Calculations on rutile HfO₂(1 0 0) surface (12.0 Å thick film) with PBE0@PBE yield a calculated energy gap of 6.74 eV. In experiments on HfO2 (phase not stated), the band gap is 6.0 eV (gate oxide).